First-principles data

compound; symmetry; method; result
YZr2Te3; Pmm2; r²SCAN+rVV10; mean atomic volume 25.6 Å³ per atom
AcRhS3; Pnma; r²SCAN+rVV10; bulk elastic modulus 99 GPa
Co5Ge; C2/m; r2SCAN meta-GGA; "G 87 GPa; modulus of elasticity 225 GPa"
Ca3NbO6; R-3; r2SCAN meta-GGA; bulk elastic modulus 109 GPa
RbScS2; R-3m; derived from the RPA on formation and cohesion (on r²SCAN's orbitals); heat released on formation per unit weight in the random phase approximation 3.983 kJ/g
LuYMnAl3; P6_3mc; r2SCAN meta-GGA; bulk elastic modulus 82 GPa
montroseite VO(OH); -; r²SCAN+U; magnetic moment 0.50 μB/atom
LiBe2AlO4; P3m1; r2SCAN meta-GGA; enthalpy of formation -2.95 eV atom⁻¹